formula	symmetry	case	functional	remark	ionization potential (IP) [eV]
dimagnesium germanide	-	(111) film, about 11 Å thick, with Be for the outermost Mg	rSCAN	-	5.1
Hf3S5Se	Cm, monoclinic	sheet, 1 layer	PBE+D3(BJ)	-	6.1
W4S3O5	-	neutral point defect V_O (site 4 of 4) in a sheet, 36-atom cell	LDA	doubtful	5.4
Ga2TeSe	R3m	sheet, 3 layers	LDA	doubtful	4.8